Computed values

crystal, symmetry, case, functional, remark, result
Nb3Ge5, P21/c, -, DFT-r2SCAN, -, ρ 8.08 g cm⁻³; decomposition energy ΔEd (compound minus competing phases) 50 meV/atom; cohesive energy 5.15 eV/atom; total DOS at the Fermi energy 0.34 per eV per atom
CdK₄Cs₂P₂Te, R3̄m, -, DFT-r2SCAN, -, ρ 2.76 g cm⁻³; cohesive energy 2.16 eV/atom
Zn₃Cu₉Ti₄, Pm3̄m, -, DFT-r2SCAN, -, G 56 GPa; elastic modulus 149 GPa
Ca2LaYMg2Ta2O12, P1, start: HSE06, GW (G0W0 from HSE06), -, calculated electronic band gap 7.04 eV
MnHgF₄, I4₁md, -, r²SCAN+U, -, maximum altermagnetic splitting ΔE_max 0.25 eV; average AM spin splitting 0.054 eV; energy of the lowest non-altermagnetic order relative to the lowest altermagnetic order 2.0 meV per magnetic atom
CuTiSr, I4/mmm, -, DFT-r2SCAN, -, cell volume per atom 27.2 Å3/atom
Zr₂HfO₆, R3̄m, -, DFT-r2SCAN, -, ρ 6.74 g cm⁻³; decomposition energy ΔEd (compound minus competing phases) 258 meV/atom; cohesive energy 7.37 eV/atom
foordite (tin niobate), -, -, DFT-r2SCAN, -, net magnetic moment μ 0.00 μB per atom
Pt₃Y₂Si, P2₁, -, DFT-r2SCAN, -, ΔHf -1.26 eV/atom
AlGaNi₂S₅, P3m1, -, r²SCAN+rVV10, -, calculated direct gap Eg^dir 1.46 eV
(211)-oriented Sn₂Tl₂S₃ surface, I2₁3, -, r²SCAN+rVV10, perhaps lowered by a distortion, surface formation energy 0.27 J/m^2
manganese tetraborate, Pmn2₁, -, r²SCAN+U, -, net magnetic moment μ 0.00 μB per atom